Calculated properties

| Crystal | Space group | System | Theory | Remark | Result |
|---|---|---|---|---|---|
| GeBi3SbTe7 | P3m1 | -1.5% biaxial strain in the (0001) plane | rev-vdW-DF2 | - | hole mass (harmonic mean over directions) 0.082 m_e; energy relative to the unstrained cell 3.164 meV/atom; mean in-plane stress, positive in tension -1.020 GPa |
| MgZnSSe | P3m1 | - | DFT-PBE | - | hole mass (harmonic mean over directions) 0.461 m_e |
| Al2As4BGa | P-42m | -1.2% biaxial strain in the (001) plane | r2SCAN+rVV10 | - | hole mass (harmonic mean over directions) 0.405 m_e |
| Cd2ZnSeTe2 | P3m1 | +1.5% biaxial strain in the (0001) plane, other dimensions held | DFT-PBE | - | hole mass (harmonic mean over directions) 0.143 m_e; energy relative to the unstrained cell 4.089 meV/atom; mean in-plane stress, positive in tension 1.338 GPa |
| AlGa2InS4 | P3m1 | - | DFT-r2SCAN | - | hole mass (harmonic mean over directions) 0.624 m_e |
| ordered Sn0.25Si0.75C | Amm2 | -0.8% uniaxial strain along [100] | DFT-PBEsol | - | hole mass (harmonic mean over directions) 0.462 m_e; energy relative to the unstrained cell 0.901 meV/atom; uniaxial stress, positive in tension -3.038 GPa |
| Na3BiSe3 | P213 | at 2 GPa | DFT-PBE | - | hole mass (harmonic mean over directions) 1.153 m_e |
| In3O6Y | R3 | - | PBE+U | doubtful | hole mass (harmonic mean over directions) 3.354 m_e |
| SnSiO4 | P321 | on the lattice of GeSiO4 | DFT-PBEsol | - | hole mass (harmonic mean over directions) 1.157 m_e |
| CdO2Pb | P4mm | - | PBE+D3(BJ) | doubtful | hole mass (harmonic mean over directions) 0.680 m_e |
| Mo4S3Se4Te | Cm | - | DFT (LDA) | - | hole mass (harmonic mean over directions) 0.982 m_e |
| GeO8Ti3 | P3m1 | - | PBE+U | doubtful | hole mass (harmonic mean over directions) 1.443 m_e |